Computed values

r²SCAN run on Ta₂N in P-31m, trigonal, P bound to the N vacancy, minimum-energy V_N site, P neighbors: 6 Ta finished: minimum P-Ta distance = 2.33 angstrom, distance from P to the nearest ideal N lattice site (vacant) = 0.00 angstrom